Computed values

monoclinic Na2Te2O5 [C2/c] was studied in r2SCAN, where its per-atom electron population of the occupied Te(5s) states equals 1.3, its Te 5s-band center vs. VBM (occupied states) equals -8.34 eV, its per-atom electron population of the occupied Te(5p) states equals 2.0, its Te 5p-band center vs. VBM (occupied states) equals -4.17 eV, its per-atom electron population of the occupied O(2p) states equals 5.0 and its O 2p-band center vs. VBM (occupied states) equals -2.50 eV.